* amorphous InGaZnO_x (In/Ga/Zn molar ratio 2/3/1), In atom (with a share of the trapped electrons; neighbours O at 2.13, 2.21, 2.22 and 2.42 Å; nearest metal Ga at 2.69 Å; 2.03 Å from the defect) at an O vacancy (charge 0; the missing O was bonded to 1 In, 1 Ga and 1 Zn; nearest metals Ga at 1.4 Å, Zn at 2.0 Å, In at 2.0 Å, In at 3.3 Å and Zn at 3.4 Å): HSE06 on r²SCAN geometries (remark: such values missed their lab check, which had only other elements; a learned potential made the glass; the sign means little, as η is near 1) C_Q(¹¹⁵In) -300 MHz, quadrupole asymmetry parameter η 0.92
* *CH2CHCHCH → *CHCHCHCH + *H over Mo(110): r²SCAN+rVV10//rev-vdW-DF2 (remark: not checked against measurements) surface reaction energy ΔE, each adsorbate in its own cell -0.67 eV
* reaction PtOBr(g) + e⁻ → PtBr⁺(g) + O(g) + 2e⁻: PBE0-D3(BJ)//ωB97X-D3(BJ) (remark: not checked against measurements; a ground state's spin is unsure) thermochemical onset at 0 K 13.12 eV
* the gas-phase dissociation RuCpH⁺ → RuH⁺ + Cp: ωB97M-V//ωB97X-D3(BJ) (remark: not checked against measurements; a ground state's spin is unsure) fragmentation energy at 0 K 4.87 eV
* electron-induced loss of a singly charged iodine cation from gas-phase CBrI2 leaving neutral CBrI and 2 free electrons: r²SCAN-D4//ωB97X-D3(BJ) (remark: not checked against measurements) thermochemical onset at 0 K 12.30 eV
* c-[C(C)CHCHC(CC)CHCH]* + O* → c-[C(C)CCHC(CC)CHCH]* + OH* on Ru(0001): optB88-vdW//rev-vdW-DF2 (remark: not checked against measurements) surface reaction energy ΔE, each adsorbate in its own cell 1.19 eV
* gas-phase reaction Ta(CH3)3Cl2 → Ta(CH2)(CH3)Cl2 + CH4: r²SCAN+rVV10//PBE0-D3(BJ) (remark: not checked against measurements) ΔH_rxn at 298 K 65.9 kJ/mol
* TaH3Cp2 adsorbed on Si-terminated TaSi2(10-12): rev-vdW-DF2 minimum bond length from adsorbed-species hydrogen to surface silicon 1.78 angstrom, minimum bond length from adsorbed-species hydrogen to surface tantalum 1.99 angstrom, length of the longest Ta-C bond within the adsorbed species 2.41 angstrom, longest C-C bond length in the adsorbate 1.43 angstrom, length of the longest Ta-H bond within the adsorbed species 1.90 angstrom